DFT results

With HSE06 on r2SCAN geometries, we obtain for an In atom (bonded to 5 O; to 6 O without the defect; 3.49 Å from the defect) at an O vacancy holding one H (charge +1; as H on metal; the missing O was bonded to 1 In and 3 Zn; nearest metals Zn at 1.9 Å, Zn at 2.3 Å, In at 2.6 Å, Zn at 2.9 Å and Ga at 3.2 Å) in amorphous phase of InGaZnO₄ (270 K/ps quench) (remark: such values missed their lab check, which had only other elements; a learned potential made the glass; includes a lasting rearrangement of the glass) an indium-115 quadrupolar coupling C_Q of 374 MHz.